| compound | functional | remark | result |
|---|---|---|---|
| lone gallium atom on a free-standing one-layer 1H-MoTe$_2$ membrane with one missing Te atom in the top face | rev-vdW-DF2 on r2SCAN+rVV10 geometries | not checked against measurements | E$_b$(top→bottom) through the sheet, referenced to the landing site 3.43 eV; through-sheet diffusion barrier from below, starting at the landing site 1.91 eV |
| one Re atom on free-standing graphene with a divacancy whose 4 rim atoms are replaced by N and O in turn | r2SCAN+rVV10 | not checked against measurements; the atom falls into the opening, which then holds it; leaving the opening costs more | trans-sheet penetration energy barrier measured from the as-landed position 0.00 eV |
| Ga adatom on a free-standing 1H-WS$_2$ monolayer with two neighbouring V_S2 column vacancies, top and bottom S missing in each | RPBE on r2SCAN+rVV10 geometries | not checked against measurements | trans-sheet penetration energy barrier measured from the as-landed position 2.53 eV |
| single Cd atom on free-standing monolayer 1H-WSe$_2$ with one Se of the top layer substituted by O | r2SCAN+rVV10 | not checked against measurements | E$_b$(top→bottom) through the sheet, referenced to the landing site 5.71 eV; through-sheet diffusion barrier from below, starting at the landing site 5.48 eV |
| one V atom on an unsupported 1H-MoS$_2$ monolayer in which a single Mo is replaced with Nb | RPBE on r2SCAN+rVV10 geometries | not checked against measurements; assumes that the spin changes freely | trans-sheet penetration energy barrier measured from the as-landed position 3.52 eV |
| one Cr atom on free-standing pristine monolayer 1H-MoS$_2$, at 2% biaxial tension | RPBE on r2SCAN+rVV10 geometries | not checked against measurements; assumes that the spin changes freely | trans-sheet penetration energy barrier measured from the as-landed position 1.79 eV |
| one Si atom on free-standing graphene with a six-atom hole (one ring) whose 6 rim atoms are replaced by O | r2SCAN+rVV10 | r2SCAN+rVV10 missed the one such barrier measured; bonds of the sheet break open; assumes that the spin changes freely | energy barrier from its landing spot through the sheet to the opposite side 2.71 eV; permeation barrier from the most stable adsorption site 2.79 eV |
| lone zinc atom on a free-standing one-layer 1H-MoTe$_2$ membrane with one missing Te atom in the top face | r2SCAN+rVV10 | not checked against measurements; assumes that the spin changes freely | E$_b$(top→bottom) through the sheet, referenced to the landing site 2.84 eV; through-sheet diffusion barrier from below, starting at the landing site 1.17 eV |
| lone yttrium adatom on suspended monolayer 1H-MoSe$_2$ with one Mo and three of its coordinating Se atoms missing, cut from the upper surface | RPBE on r2SCAN+rVV10 geometries | not checked against measurements; assumes that the spin changes freely; leaving the opening costs more | E$_b$(top→bottom) through the sheet, referenced to the landing site 0.62 eV; through-sheet diffusion barrier from below, starting at the landing site 0.26 eV; energy barrier for passing through the monolayer from its lowest-energy site 0.85 eV |